Calculated properties

HSE06 hybrid DFT predicts that a neutral S-on-Cu antisite defect in MgCuSnS4 [Imma] (28 atoms per supercell, pure elements as reference) (remark: doubtful: it includes the strain energy of another functional's geometry) has a formation energy of 0.52 eV.
HSE06 hybrid DFT predicts that a neutral native Cs interstitial in CsMg2Zn2As3 [P-4m2] (32 atoms per supercell, pure elements as reference) (remark: doubtful: it includes the strain energy of another functional's geometry) has a formation energy of 5.86 eV.
SevenNet-0 (machine-learned potential) gives a neutral vacancy on the P sublattice in CsCaP [P4/nmm] (48 atoms per supercell, pure elements as reference) a formation energy of 2.24 eV.
DFT (PBEsol) gives a neutral As-on-Li antisite defect in LiCaAs [P4/nmm] (24 atoms per supercell, pure elements as reference) a formation energy of 2.35 eV.
MACE-MPA-0 (machine-learned potential) gives a neutral N interstitial defect in RuFeP2 [Pmc21] (32 atoms per supercell, pure elements as reference) a formation energy of 2.01 eV.
HSE06 hybrid DFT predicts that a neutral Sb-on-Sc antisite (12-fold site) in Sc6WSb2 [P31m] (27-atom cell, from the pure elements) (remark: doubtful: it includes the strain energy of another functional's geometry) has a formation energy of 0.89 eV.
MS0 predicts that a neutral vacancy on the As sublattice in CsZn4P2As [P4/mmm] (32 atoms per supercell, pure elements as reference) (remark: doubtful: it includes the strain energy of another functional's geometry) has a formation energy of 1.64 eV.
DFT (PBEsol) predicts that a neutral Ge interstitial in SnGe3Si6 [I-4m2] (30-atom cell, from the pure elements) has a formation energy of 2.91 eV.
r2SCAN meta-GGA gives a neutral P interstitial in Y8As3PS3 [R-3m] (30-atom cell, from the pure elements) a formation energy of -4.13 eV.
GAM gives a neutral vacancy on the Sn sublattice in a sheet of Sn2PtS6 (27 atoms per supercell, pure elements as reference) (remark: doubtful: it includes the strain energy of another functional's geometry) a formation energy of 3.85 eV.
r2SCAN+D3(BJ)-ATM predicts that a neutral vacancy on the S sublattice (site 1 of 10) in Nb4MoS10 [R3m] (45 atoms per supercell, pure elements as reference) has a formation energy of 2.49 eV.
HSE06 hybrid DFT gives a neutral Sb vacancy in B4PAsSb2 [I-42m] (32-atom cell, from the pure elements) (remark: doubtful: it includes the strain energy of another functional's geometry) a formation energy of 5.13 eV.
DFT-LDA gives a neutral vacancy on the Al sublattice (site 4 of 7) in Al7P2As3Sb2 [R3m] (56 atoms per supercell, pure elements as reference) (remark: doubtful: it includes the strain energy of another functional's geometry) a formation energy of 4.01 eV.
MACE-MPA-0 (machine-learned potential) gives a neutral Ni-on-Ti antisite defect in TiNi2Al [P63/mmc] (32 atoms per supercell, pure elements as reference) a formation energy of 1.65 eV.
rev-vdW-DF2 gives a neutral vacancy on the Au sublattice in AuCu5 [Cmmm] (supercell of 36 atoms, under gold-rich conditions) (remark: doubtful: it includes the strain energy of another functional's geometry) a formation energy of 1.26 eV.
PET-OMat-S (machine-learned potential) predicts that a neutral S vacancy (site 1 of 8) in Cd3HgS4 [P1] (32-atom cell, from the pure elements) has a formation energy of 1.51 eV.
SG4 predicts that a neutral vacancy on the Ge sublattice (site 3 of 4) in ordered Hf2.5Ti2.5Ge3 [Amm2] (32 atoms per supercell, pure elements as reference) (remark: doubtful: it includes the strain energy of another functional's geometry) has a formation energy of 4.51 eV.
rev-vdW-DF2 gives a neutral vacancy on the Sc sublattice (next to 1 In, 7 Pd and 6 Sc) in Sc6Pd5In [C2/m] (24 atoms per supercell, pure elements as reference) (remark: doubtful: it includes the strain energy of another functional's geometry) a formation energy of 1.76 eV.
MACE-MPA-0 (machine-learned potential) predicts that a neutral Cd-on-Zn antisite defect (site 4 of 5) in CdZn5S2Se4 [P3m1] (36 atoms per supercell, pure elements as reference) has a formation energy of 0.34 eV.
HSE06 hybrid DFT predicts that a neutral vacancy on the Mn sublattice in MnFeSi2 [P21] (32 atoms per supercell, pure elements as reference) (remark: doubtful: it includes the strain energy of another functional's geometry) has a formation energy of 0.79 eV.
PET-MAD-S 1.6 (machine-learned potential) predicts that a neutral Pd vacancy in Sc4Ru3Pd [P4/mmm] (32-atom cell, from the pure elements) has a formation energy of 2.40 eV.
PET-OMAD-S (machine-learned potential) predicts that a neutral vacancy on the Al sublattice (next to 2 Al and 10 Pt) in Pt11Al5 [P2/m] (supercell of 32 atoms, under platinum-rich conditions) has a formation energy of 0.38 eV.
r2SCAN meta-GGA predicts that a neutral vacancy on the Ba sublattice in Ba4P2S [I41/amd] (28 atoms per supercell, pure elements as reference) has a formation energy of 4.65 eV.
PET-OMat-S+D3(BJ) (machine-learned potential) gives a neutral Ag-on-Zn antisite in Ag2ZnCl4 [I-4] (35-atom cell, from the pure elements) a formation energy of 2.36 eV.